Task: estimate the HSE06 result for rutile TiO₂.
Answer: computed min. direct gap 3.39 eV
Experiment gives TiO2 (P42/mnm) a smallest direct gap of 3.2 eV (rutile).